DFT results

Within DFT (r2SCAN), NiRhB (space group #12) is found to have a real part of the dielectric function at 633 nm of -2.6 and an optical dielectric constant (imaginary part, 633 nm) of 17.